First-principles data

Within PBEsol ΔSCF on r2SCAN+rVV10 geometries, a surface O atom (bonded to H and 2 Al, and to Ge of the adsorbate; donating 2 H bonds to O; 0.1 Å above the adsorbate-free surface's top heavy atom) beside intact adsorbed GeCl2 on hydroxylated alpha-phase Al₂O₃ (0001) with 15.3 × 10¹⁴ bridging OH groups per cm² (coverage = 0.73/nm2) (remark: its lab check passed, but had no case like this) is found to have an O 1s BE (vs. E_vac of the adsorbate-free surface, one-point calibration to experiment) of 536.15 eV and an O 1s core-level shift with respect to the substrate line of 1.81 eV.
Within PBEsol ΔSCF on r2SCAN+rVV10 geometries, a surface O atom (bonded to 3 Hf; 3.9 Å below the adsorbate-free surface's top heavy atom) beside intact adsorbed Sn(NMe2)4 on a-HfO₂ (6.7 OH/nm²) (coverage = 0.84/nm2) (remark: its lab check passed, but had no case like this; one small patch, and a learned potential made the glass; at best metastable, as a reacted form is lower; a bond of the surface opens) is found to have an O 1s BE (vs. E_vac of the adsorbate-free surface, one-point calibration to experiment) of 534.42 eV and an O 1s core-level shift with respect to the substrate line of -0.09 eV.
Within PBEsol ΔSCF on r2SCAN+rVV10 geometries, an O atom (in a molecule with no bond to the surface; bonded to C; accepting 2 H bonds from O) of intact adsorbed MeCHO on α-cristobalite SiO2(101) with 4.9 single silanols per nm² (coverage 0.61 per nm²) (remark: its lab check passed, but had no case like this; at best metastable, as a reacted form is lower; less sure, as electrons probably drifted into a level that the hole pulls down) is found to have an O 1s BE (vs. E_vac of the adsorbate-free surface, one-point calibration to experiment) of 538.95 eV and an O 1s core-level shift with respect to the substrate line of 1.01 eV.
An O atom (bonded to C, and to 2 Mo of the surface; O-C 1.30 Å, O-surface Mo 2.17 to 2.21 Å) of intact adsorbed W(CO)6 on O(2×1)/Mo(110) with threefold-hollow adsorption at θ_O = 0.5 (coverage = 0.89/nm2) was studied in r2SCAN ΔSCF on r2SCAN+rVV10 geometries (remark: its lab check passed, but had no case like this; at best metastable, as a reacted form is lower), where its O 1s binding energy (referenced to the Fermi level, calibrated to one measured line) equals 531.59 eV.
Within RPBE ΔSCF on r2SCAN+rVV10 geometries, an O atom (bonded to Mo, and to Ru of the surface; one of 2 alike) of intact adsorbed MoO2Cl2 on bare Ru(0001) slab (coverage = 0.99/nm2) (remark: its lab check passed, but had no case like this; partly dissociated, with a bond stretched by over 18%; at best metastable, as a reacted form is lower) is found to have an O 1s binding energy (referenced to the Fermi level, calibrated to one measured line) of 529.86 eV.
Within PBEsol ΔSCF on r2SCAN+rVV10 geometries, a surface O atom (bonded to H, and to Si of the adsorbate; 2.0 Å above the adsorbate-free surface's top heavy atom) beside reacted SiH2Cl2 (split into ClHSi (on Ir and O), OH (with O from the slab, with no bond to the surface) and Cl (on Ir)) on Ir(111) slab with a p(2×2) array of O adatoms in threefold fcc positions (¼ monolayer) (coverage = 0.98/nm2) (remark: its lab check passed, but had no case like this; other products may be lower) is found to have an O 1s binding energy (referenced to the Fermi level, calibrated to one measured line) of 531.26 eV.
Within r2SCAN ΔSCF on r2SCAN+rVV10 geometries, a surface O atom (bonded to H and 2 Zr; donating an H bond to O; 1.0 Å below the surface's top heavy atom; one of 3 alike) of hydroxylated monoclinic ZrO2(-111), with 2.3 terminal OH, 2.3 bridging OH and 2.3 H2O per nm² (remark: its lab check passed, but had no case like this) is found to have an E_B(O 1s) (E_vac = 0, calibrated to one experimental line) of 536.10 eV, an O 1s core-level shift with respect to the substrate line of 1.59 eV, an O 1s BE shift from the substrate line (initial-state part only) of 0.49 eV and a core-hole screening contribution to the O 1s BE shift relative to the substrate signal of 1.10 eV.